Computed values

| Compound | Space group | System | lab value | Theory | Result |
|---|---|---|---|---|---|
| Ca2 Pd9 Sb4 | P-3m1, no. 164 | neutral Ca-site vacancy (VCa), cell size N_atoms = 45 | - | HSE06 | density of states within about 0.4 eV of the Fermi energy 0.370 states/eV per atom |
| Mg2 Pd1 Pt1 | Cmmm, no. 65 | - | - | HSE06 | density of states within about 0.4 eV of the Fermi energy 0.193 states/eV per atom; modulus of rigidity (Hill average) 54.82 GPa; aggregate Young's modulus Y (VRH) 142.1 GPa; Poisson's ratio (Voigt–Reuss–Hill average) 0.296 |
| CoNi3 | P-6m2 | - | CoNi3 (Fm-3m): ordered moment 1.9 μB (for Co, neutron diffraction) | r²SCAN | density of states within about 0.4 eV of the Fermi energy 1.155 states/eV per atom; electron spin polarization in an energy window around E_F -73.34 %; maximum local spin moment 1.964 μB |
| CuTiGe | Pnma | As substituting for Ge, 25% As | - | HISS | density of states within about 0.4 eV of the Fermi energy 0.424 states/eV per atom |
| Au2 Ba1 Ca2 | Cmc21, no. 36 | - | - | r2SCAN+SOC | density of states within about 0.4 eV of the Fermi energy 0.657 states/eV per atom |
| Ca2 Co1 Pt3 Si4 | P-4m2, no. 115 | neutral Si-site vacancy (VSi) (site 1 of 3), cell size N_atoms = 30 | - | BEEF-vdW | density of states within about 0.4 eV of the Fermi energy 0.523 states/eV per atom; electron spin polarization in an energy window around E_F 3.64 %; maximum local spin moment 0.676 μB |
| Heusler FeCo2Ga | - | substitutional Cu on the Fe site (CuFe), 1 in every 8 substituted | - | r²SCAN | density of states within about 0.4 eV of the Fermi energy 0.510 states/eV per atom; electron spin polarization in an energy window around E_F -29.85 %; cell spin magnetic moment 39.28 μB; maximum local spin moment 2.981 μB |
| Ca2 Ge4 Pt3 Zr1 | P-4m2, no. 115 | neutral Pt-site vacancy (VPt) (8-fold site), cell size N_atoms = 30 | - | r2SCAN+SOC | density of states within about 0.4 eV of the Fermi energy 0.444 states/eV per atom |
| As1 Au1 Se2 Y4 | P2/m, no. 10 | neutral Y-site vacancy (VY) (next to 2 As, 1 Au and 3 Se), cell size N_atoms = 32 | - | PBEsol | density of states within about 0.4 eV of the Fermi energy 0.529 states/eV per atom |
| C4 Mo1 Ti1 Zr2 | R3m, no. 160 | neutral Mo-on-Ti antisite (MoTi), cell size N_atoms = 32 | - | r²SCAN | density of states within about 0.4 eV of the Fermi energy 0.232 states/eV per atom |
| B2 Co1 Mg2 Rh5 | P4/mbm, no. 127 | neutral B-on-Rh antisite (BRh) (14-fold site), cell size N_atoms = 40 | - | r²SCAN | density of states within about 0.4 eV of the Fermi energy 0.398 states/eV per atom; electron spin polarization in an energy window around E_F -17.91 %; cell spin magnetic moment 10.56 μB; maximum local spin moment 2.308 μB |
| Ga1 La4 Sb1 | C2/c, no. 15 | neutral La-on-Sb antisite (LaSb), cell size N_atoms = 24 | - | r²SCAN | density of states within about 0.4 eV of the Fermi energy 1.055 states/eV per atom |
| Mo3 S4 Se4 Ti1 | P3m1, no. 156 | - | - | r2SCAN+D3(BJ) | density of states within about 0.4 eV of the Fermi energy 0.130 states/eV per atom |
| NiAl2O4 (nickel aluminate) | I41/amd, no. 141 | substitutional In on the Al site (InAl), 1 in every 8 substituted | - | PBEsol | density of states within about 0.4 eV of the Fermi energy 0.354 states/eV per atom; electron spin polarization in an energy window around E_F -99.79 %; cell spin magnetic moment 8 μB; maximum local spin moment 1.548 μB |
| Ir3 Ni1 | P4/mmm, no. 123 | - | - | PBEsol | density of states within about 0.4 eV of the Fermi energy 1.149 states/eV per atom |
| Gd1 Ni1 Zn1 | P31m, no. 157 | substitutional Ag on the Ni site (AgNi) (9-fold site), 1 in every 9 substituted | - | HSEsol | density of states within about 0.4 eV of the Fermi energy 0.530 states/eV per atom; electron spin polarization in an energy window around E_F 7.54 %; cell spin magnetic moment 66.67 μB; maximum local spin moment 7.170 μB |